{"compound": "Ba/Si (111)", "method": "DFT-r2SCAN", "specific interfacial energy [J/m²]": -0.302}
{"compound": "R-3c LaCuO3(10-14) on Fd-3m TiW(110) [bcc (110)]", "method": "r2SCAN+rVV10", "interface separation energy [J/m²]": 6.36, "closest atomic contact across the interface [Å]": 1.90, "contact potential [eV]": 1.29}
{"compound": "hexagonal C (0001)/PtS2 (0001) interface", "method": "r2SCAN+rVV10", "remark": "this method failed a lab check: work of separation", "interface separation energy [J/m²]": 0.375}
{"compound": "R-3m NaHoS2(0001) on I-42d CuGaSe2(101)", "method": "r2SCAN+rVV10", "interface separation energy [J/m²]": 0.507, "closest atomic contact across the interface [Å]": 2.27, "dipole potential step across the interface [eV]": -2.08}